formula & space group & case & method & result \\
\hline
TaIn₂ & P4/mmm, No. 123 & - & rev-vdW-DF2 & electronic density of states near the Fermi level (within about 0.4 eV) 0.409 states/eV per atom \\
Rh4Ni2AlIn5 & I4/mmm & on the lattice of Co4Ni2AlIn5 & r2SCAN & electronic density of states near the Fermi level (within about 0.4 eV) 0.363 states/eV per atom \\
Pt3AuAl8 & Pm-3m & - & LDA & electronic density of states near the Fermi level (within about 0.4 eV) 0.364 states/eV per atom \\
TaVGa2 & Pm & - & r2SCAN & electronic density of states near the Fermi level (within about 0.4 eV) 0.383 states/eV per atom; highest Γ-point phonon frequency of the simulation cell 315.1 cm-1 \\
ordered Mo₀.₅W₀.₅C & P1̄, No. 2 & - & PBEsol & electronic density of states near the Fermi level (within about 0.4 eV) 0.454 states/eV per atom; highest Γ-point phonon frequency of the simulation cell 662.8 cm-1; E_mix (ref. WC and MoC, both Cmcm) -5.419 meV per atom \\
Ga₂Al₄N₃As₃ & Pmm2, No. 25 & - & PBEsol & electronic density of states near the Fermi level (within about 0.4 eV) 0.075 states/eV per atom; modulus of rigidity (Hill average) 55.99 GPa; Hill-averaged Young's modulus 144.2 GPa; Poisson's ratio (Voigt–Reuss–Hill average) 0.288; Vickers hardness (empirical model) 8.455 GPa; aggregate compressional wave velocity V_P 6.431 km s⁻¹ \\
Ga7AlN5As3 & P3m1 & -4.5% biaxial strain in the (0001) plane, other dimensions held & r2SCAN & electronic density of states near the Fermi level (within about 0.4 eV) 0.072 states/eV per atom; E_strain 61.91 meV per atom; mean in-plane stress (negative in compression) -16.21 GPa \\
Ag₂GeTe₃ & Cm, No. 8 & - & PBEsol & electronic density of states near the Fermi level (within about 0.4 eV) 0.286 states/eV per atom \\
delta-TiCu & - & - & optB86b-vdW & electronic density of states near the Fermi level (within about 0.4 eV) 1.197 states/eV per atom \\
HfTi₂C₃ & P3̄m1, No. 164 & at 15 GPa & r2SCAN & electronic density of states near the Fermi level (within about 0.4 eV) 0.115 states/eV per atom \\
MoPd₃ & P6₃/mmc, No. 194 & - & LDA & electronic density of states near the Fermi level (within about 0.4 eV) 0.952 states/eV per atom \\
CdSn₃Se₄ & Pm3̄m, No. 221 & - & HSE06 & electronic density of states near the Fermi level (within about 0.4 eV) 0.091 states/eV per atom \\
YFeOSe2 & C2/m & - & AM05 & electronic density of states near the Fermi level (within about 0.4 eV) 0.765 states/eV per atom; spin polarization near the Fermi level -67.93 %; maximum site-projected spin moment 1.566 μ_B \\
Au₃Cu₂Ag & C2/m, No. 12 & - & PBEsol & electronic density of states near the Fermi level (within about 0.4 eV) 0.270 states/eV per atom; modulus of rigidity (Hill average) 35.79 GPa; Hill-averaged Young's modulus 99.96 GPa; highest Γ-point phonon frequency of the simulation cell 194.8 cm-1; Poisson's ratio (Voigt–Reuss–Hill average) 0.397; aggregate compressional wave velocity V_P 3.718 km s⁻¹ \\
Ta8SiGe3 & P422 & - & HSE06 & electronic density of states near the Fermi level (within about 0.4 eV) 0.445 states/eV per atom; modulus of rigidity (Hill average) 109.8 GPa; Hill-averaged Young's modulus 282.9 GPa; elastic stiffness constant C11 339.1 GPa; elastic stiffness constant C12 173.3 GPa; elastic stiffness constant C13 168.7 GPa \\
A15 Nb₃Ir & - & - & LAK & electronic density of states near the Fermi level (within about 0.4 eV) 0.621 states/eV per atom \\